DFT results

reaction 2 NiCp(NO)(g) + 5/2 [AlH(CH3)2]2(g) → Ni2Al3(s) + 2 AlCp(g) + 2 CO(g) + 3/2 H2(g) + N2(g) + 8 CH4(g) by ωB97M-V with measured sublimation enthalpies and rev-vdW-DF2's formation energy of the solid (remark: this method missed its lab check) → reaction enthalpy at 298 K -9.47 eV
4H-SiC, Mg at the Si position next to interstitial F, energetically preferred configuration in each charge state by HSEsol (remark: the spin is unsure; not checked against measurements) → trace of the relaxation volume tensor for q = +1, EF at the VBM 14.7 Å^3, relaxation volume (charge state +1, electron reservoir at the CBM) 15.1 Å^3, biaxial strain coefficient of the formation energy ((001) plane, tensile strain positive) in charge state +1, Fermi energy at the valence-band maximum -324 meV/%, rate of change of the formation energy with uniaxial-stress tensile strain along [100], q = +1, Fermi energy at the valence band edge, lowest value over orientations -131 meV/%, formation energy change per unit tensile strain under [100] uniaxial stress, highest value over orientations, q = +1, EF at the valence band maximum -125 meV/%
interstitial Mn in a-SiCN:H with 39 at.% H, charge state +1, EF at midgap, averaged over the lowest-energy site of each cell by DD-PBE0 on r²SCAN geometries (remark: not checked against measurements; the glass is a bond-switching model) → dissolution energy with respect to a free Mn atom -0.46 eV
Ru (P63/mmc), random distribution of Ta on the Ru sublattice, c = 12.0/100 per lattice site by PBEsol → typical nearest-neighbour Ta–Ta separation 2.83 Å, typical dNN(Ta→Ru) 2.61 Å, typical nearest-neighbour Ru–Ru separation 2.62 Å
polar Pca2_1 Hf0.5Zr0.5O2(001) slab between the N faces of two TiN(111) electrodes shorted together, 8 cation planes thick, ordered alloy, rock-salt TiN strained to fit the film, abrupt single-domain model, polarization counted from cubic fluorite, with 1 O removed for each outermost cation at its top interface, at the bottom electrode by RPBE on r²SCAN+rVV10 geometries (remark: the same calculation in r2SCAN+rVV10 missed its lab check; an electrode reconstructed; includes any change in the interface's bonding) → electron barrier with polarization pointing away from the electrode minus that with it pointing toward the electrode -2.81 eV
a-Ga-Zn-O (cation ratio Ga:Zn = 5:1), O atom (bonded to 3 Ga; 3.91 Å from the defect) at interstitial H (charge -1; as H on metal; nearest metals Ga at 1.7 Å, Zn at 1.7 Å, Ga at 3.0 Å, Ga at 3.1 Å and Ga at 3.2 Å) by r2SCAN (remark: not checked against measurements; a learned potential made the glass; usually not the lowest form at this charge; includes a lasting rearrangement of the glass; without the cell's charged background, about 0.2 eV higher per unit of positive charge; with the core hole its sign may differ) → initial-state O 1s core-level binding energy shift relative to the O average in the defect-free film 0.17 eV, O 1s binding energy shift in the initial-state approximation, relative to the same atom without the defect -0.10 eV
bare Co(0001), ordered monolayer of the thiol C11H22S (R-SH → RS* + ½ H2, R = undec-10-enyl), 4.76 molecules per nm², 1 per cell by optB88-vdW on rev-vdW-DF2 geometries (remark: not checked against measurements; uncertain by about 0.2 μB) → coating-induced spin moment change of the ferromagnetic slab -0.7 μB per molecule
acetylacetone (enol) adsorbed on GaN(10-10), with one F on each top Ga and one H on each top N, molecular adsorbate, areal density 1.01 nm⁻² by rev-vdW-DF2//r²SCAN+rVV10 (remark: not checked against measurements) → adsorption energy (negative if bound) -0.74 eV
sublimation Mg2(C10H18N2P)4(s) → Mg2(C10H18N2P)4(g) (C10H18N2P has SMILES CC(C)(C)c1n[n-]c(C(C)(C)C)p1), molecular crystal, P21/c, Z = 2 (primitive cell), ordered model of the disordered structure by rev-vdW-DF2 (remark: this method missed its lab check on differences between like compounds; this functional's sublimation energies depend on the pseudopotentials) → E_sub (no ZPE or thermal corrections) 224.1 kJ/mol, sublimation enthalpy at 298 K from the static energy with a −2RT correction 219.1 kJ/mol, E(unrelaxed isolated molecule) − E(crystal per molecule) 232.5 kJ/mol, energy change on relaxing an isolated molecule from its crystal geometry -8.4 kJ/mol
ZrO2 (polar orthorhombic, No. 29) doped with Sc on 6.25% of cation sites and H on 3.12% of anion sites, fully relaxed, single Zr30Sc2O62H2 SQS by PBEsol (remark: not checked against measurements) → isotropic aggregate bulk modulus, (KV + KR)/2 203 GPa, GH 100 GPa
1.4×10²¹ cm⁻³ C-doped InAlP2 (P-4m2 host, Al-site dopant fraction 12.5%), ordered alloy, periodic neutral dopants, undoped r2SCAN lattice parameters, site sym. m, w/o SOC by HSE06 on r²SCAN geometries (remark: not checked against measurements; another form is close in energy, and other methods may prefer it; the conduction band edge is ill-defined) → shift on doping of the fourth-lowest level into which the conduction band edge splits (minority spin) 0.240 eV, spectral weight of the fourth-lowest level into which the conduction band edge splits (minority spin) 11 %, shift on doping of the fifth-lowest level into which the conduction band edge splits (minority spin) 0.468 eV, spectral weight of the fifth-lowest level into which the conduction band edge splits (minority spin) 13 %
PtAl (P213), freestanding 4.88 nm thick membrane with (100) surface orientation, made, 40 layers of atoms, each face ending in aluminum and platinum, cut 0.92 Å above the Al/Pt layer beneath by r2SCAN (remark: this method missed its lab check on elements' work functions) → WF 4.53 eV
wurtzite-phase AlN(0001) layer between two platinum (111) contacts held at the same potential, 8 cation planes thick, fcc Pt strained to fit the film, abrupt single-domain model, with 1 N removed and 1 O added for each outermost cation at its top interface, polarized away from the top interface by r²SCAN+rVV10 (remark: not checked against measurements; an electrode reconstructed) → zero-field Pz of the mid-film structure (layered hexagonal reference) 136.9 μC/cm2, dielectric displacement at the film centre 138.6 μC/cm2, out-of-plane strain at the film center relative to bulk with the same in-plane lattice parameters 0.0 %
rearranged form of bare monoclinic HfO2(001), then modified (O replaced by 2 Br: 0.9 per nm²), recoil ejection of Br from the surface, kick along the outward normal to the Br atom, which has 3 Br-Hf bonds to the surface and lies 0.69 Å below the highest atom, 1.06 nm² cell at 0 K, one trajectory after a recoil of 6.328 eV by r²SCAN molecular dynamics → restoring force on the bromine atom at t = 136.81 fs 0.45 eV/Å
hydroxylated α-cristobalite SiO2(101) (single silanols, 4.9 OH/nm²), band of the rock of CH3 bonded to N (mixed with the antisymmetric N-C stretch of CH3 bonded to N; the 2nd highest in wavenumber of 3 such; 8 modes per cell) at the reacting site before the step O-Mo(NMe2)3* → O-MoH(NMe2)2* + MeN=CH2 (earlier: Mo(NMe2)4 binds at O-H and loses NMe2 as HNMe2), cell area 1.6 nm² by PBEsol (remark: such values missed their lab check in r2SCAN+rVV10) → intensity-weighted mean harmonic frequency 1024 cm-1
H-terminated Ge(111) (one H per surface Ge atom), etch step (*Ge)2Ge(OH)2 + HF(g) → (*Ge)GeF(OH)2 + *GeH (HF breaking the Ge-Ge back bond; once the site has reacted with 1 H2O), 1.25 nm² surface cell by HSE06-D3(BJ)//r²SCAN+rVV10 with a ωB97M-V cluster correction (remark: not checked against measurements) → reactant adsorption energy (negative if bound) -0.56 eV, relative energy of the product (separated reactants = 0) -0.14 eV